Simulation summary

Formula, Space group, Case, Theory, Remark, Result
GeSb4Se4, P-3m1, "Al substituting for Ge, 25% Al", r2SCAN+rVV10, "doubtful: the k-mesh, or the interpolation on it, may be too coarse", a-axis lattice constant 4.079 Å; unit-cell edge length c 16.82 Å; average distance from the impurity site to the 6 nearest atoms 2.675 Å; per-atom volume change ΔV/V0 -0.697 %
half-Heusler CuMgSb, -, "neutral native copper interstitial, 24-atom cell", PBEsol, -, DOS within ~0.4 eV of EF 0.185 states/eV per atom
Ga4MgYb, "P-6m2, hexagonal", -, HSE06, doubtful: it includes the strain energy of another functional's geometry, E_f -0.4 eV per atom
AgMg4SrZn2, "R-3m, rhombohedral", "cadmium incorporated on the silver sublattice, 1 in 4", AM05, -, DOS within ~0.4 eV of EF 0.428 states/eV per atom
TiV7, "R-3m, rhombohedral", "neutral vanadium-on-titanium antisite, 32-atom cell", SOGGA, -, DOS within ~0.4 eV of EF 1.706 states/eV per atom
BaO6Ta2, "P-31m, trigonal", "(10-11) surface plane, 10.7 Å film", AM05, doubtful: it includes the strain energy of another functional's geometry, surface energy 0.7 J/m^2
BiSc4Te3, "Cmmm, orthorhombic", -, r2SCAN, -, bulk modulus B 66 GPa
Mg5LaY2, I4/mmm, "neutral Y vacancy, 40-atom cell", PBEsol, "doubtful: the average over energy may be far from the value at the Fermi level itself, and can even change the other way", DOS within ~0.4 eV of EF 0.816 states/eV per atom
SnSi3O8, P3m1, -, MACE-MPA-0 (machine-learned potential), doubtful: the cell and its end members may not have kept one structure, excess enthalpy over a mechanical mixture of P63/mmc SiO2 and P63/mmc SnO2 67.38 meV per atom
S5Sc6Si, "C2/m, monoclinic", "germanium incorporated on the silicon sublattice, 1 in 4", r2SCAN, -, a-axis lattice constant 6.450 Å; b-axis length 11.16 Å; unit-cell edge length c 6.446 Å; average distance from the impurity site to the 6 nearest atoms 2.623 Å; per-atom volume change ΔV/V0 0.091 %
AlMnPtTi, "F-43m, cubic", "(110) surface plane, 4.2 Å film", r2SCAN+rVV10, doubtful, magnetic moment per atom 0.6 μB/atom
Cd2SnBr6, C2/m, "sheet, 1 layer", r2SCAN+D3(BJ), -, ionisation energy 6.6 eV
Ge5Si7, Pm, "Sn substituting for Si (site 3 of 7), 1 in 14", HSE06, -, calculated width of the largest electronic gap close to EF 1.003 eV; calculated gap between the highest occupied and lowest unoccupied levels 1.003 eV
LiRbTe, "P4/nmm, tetragonal", -, PET-OMat-S (machine-learned potential), -, G_Hill 10.53 GPa; Hill-averaged Young's modulus 26.34 GPa; elastic tensor component C11 34.27 GPa; elastic tensor component C12 9.10 GPa; elastic tensor component C13 11.29 GPa; elastic tensor component C33 27.14 GPa
Ga5Rh3, "P-1, triclinic", "germanium incorporated on the gallium sublattice (site 3 of 5), 1 in 20", MACE-MPA-0 (machine-learned potential), -, energy of substitution 0.3 eV
TaTi8W27, "P3m1, trigonal", -, r2SCAN, -, DOS within ~0.4 eV of EF 0.714 states/eV per atom